First-principles data

monoclinic Cu5 Pt2 (C2/c), (001)-oriented surface, 13.6 Å thick; DFT-PBEsol; calculated bandgap energy: 0.00 eV
orthorhombic Ga1 Mg1 Pd1 (Pnma); DFT-r2SCAN; calculated bandgap energy: 0.00 eV
tetragonal Pd1 Ta8 (I4/mmm); DFT-HSE06; calculated bandgap energy: 0.00 eV
orthorhombic Pb2 S3 Sn1 (Immm), (001)-oriented surface, 18.6 Å thick; TPSS; calculated bandgap energy: 0.00 eV
orthorhombic Ge1 I3 Tl1 (Pnma), (010)-oriented surface, 6.5 Å thick; DFT-r2SCAN; calculated bandgap energy: 2.25 eV
monoclinic Al1 Ga2 In1 S2 Se1 Te1 (Cm); DFT (LDA); calculated bandgap energy: 0.76 eV
triclinic Co1 Ir1 O8 Sb2 (P-1); DFT (LDA); calculated bandgap energy: 0.00 eV
orthorhombic Ag1 Cu1 Li4 (Amm2); HISS; calculated bandgap energy: 0.00 eV